## Au2MgPd3 in P-3m1, trigonal
PBEsol results
V/N: 15.7 Å^3/atom

## BiBr6Fr in R-3, rhombohedral, biaxial ε_∥ = +1.5%, (11-20) plane
mBEEF results
V/N: 40.5 Å^3/atom